{"compound": "K2SbCl3F2", "space_group": "P2_12_12_1, No. 19", "method": "r2SCAN", "distance to the next valence band [eV]": 0.00}
{"compound": "ThAg2Na2Se4", "space_group": "C2/m, No. 12", "method": "r2SCAN+rVV10", "distance to the next valence band [eV]": 0.47}
{"compound": "Hg2AgBSe4", "space_group": "I-4, No. 82", "method": "r2SCAN+rVV10", "distance to the next valence band [eV]": 0.00}
{"compound": "C19H13BrO2", "space_group": "P21", "method": "r2SCAN+rVV10", "distance to the next valence band [eV]": 0.00}
{"compound": "Rb3HBrCl", "space_group": "P2_1/m, No. 11", "method": "r2SCAN+rVV10", "distance to the next valence band [eV]": 0.00}
{"compound": "AcBrF2", "space_group": "Cmcm, No. 63", "method": "r2SCAN", "distance to the next valence band [eV]": 0.39}
{"compound": "Ca2SnSe3", "space_group": "P-3m1", "method": "r2SCAN+rVV10", "distance to the next valence band [eV]": 1.16}
{"compound": "C16H6F10N2", "space_group": "P-1, No. 2", "method": "r2SCAN+rVV10", "distance to the next valence band [eV]": 0.36}
{"compound": "PmNdNa2Te4", "space_group": "P2/m, No. 10", "method": "r2SCAN+rVV10", "distance to the next valence band [eV]": 0.00}
{"compound": "PdSe2Cl6", "space_group": "C2/c, No. 15", "method": "r2SCAN+rVV10", "distance to the next valence band [eV]": 0.00}
{"compound": "Li4ZrF8", "space_group": "Pnma", "method": "r2SCAN", "distance to the next valence band [eV]": 0.00}
{"compound": "Cs2KYF6", "space_group": "Fm-3m", "method": "r2SCAN", "distance to the next valence band [eV]": 0.00}
{"compound": "Hg2CdSeS2", "space_group": "Cmc21", "method": "r2SCAN+rVV10", "distance to the next valence band [eV]": 0.01}
{"compound": "CaLiOCl", "space_group": "P6_3mc, No. 186", "method": "r2SCAN", "distance to the next valence band [eV]": 0.00}
{"compound": "Ba3In2O6", "space_group": "I4/mmm", "method": "r2SCAN", "distance to the next valence band [eV]": 0.01}
{"compound": "CsBO2", "space_group": "R-3c", "method": "r2SCAN", "distance to the next valence band [eV]": 0.00}
{"compound": "ThCN", "space_group": "C2/m, No. 12", "method": "r2SCAN", "distance to the next valence band [eV]": 1.10}
{"compound": "Hf2ON2", "space_group": "P1, No. 1", "method": "r2SCAN", "distance to the next valence band [eV]": 0.10}
{"compound": "KScSe2O6", "space_group": "Pnma, No. 62", "method": "r2SCAN", "distance to the next valence band [eV]": 0.19}
{"compound": "CaKCsI4", "space_group": "I4mm, No. 107", "method": "r2SCAN+rVV10", "distance to the next valence band [eV]": 0.03}
{"compound": "CeBa3Se7", "space_group": "Imm2, No. 44", "method": "r2SCAN+rVV10", "distance to the next valence band [eV]": 0.02}
{"compound": "Mg2LiKBr6", "space_group": "C2/c, No. 15", "method": "r2SCAN+rVV10", "distance to the next valence band [eV]": 0.00}
{"compound": "LiKIBr", "space_group": "P3m1, No. 156", "method": "r2SCAN+rVV10", "distance to the next valence band [eV]": 0.00}
{"compound": "CsPO2S", "space_group": "P2_1/c, No. 14", "method": "r2SCAN", "distance to the next valence band [eV]": 0.00}